First-principles data

La2Pd2Pt2AgGa3 [No. 24] by DFT (PBEsol) (remark: doubtful: the k-mesh, or the interpolation on it, may be too coarse) → lattice parameter a 5.855 Å, b-axis lattice constant 5.856 Å, lattice parameter c 22.48 Å